crystal; symmetry; functional; result
NiPt3; R-3m; r2SCAN meta-GGA; density of states at the Fermi energy 0.77 per eV per atom
ZrFe4Al8; I4/mmm; r2SCAN meta-GGA; incompressibility 128 GPa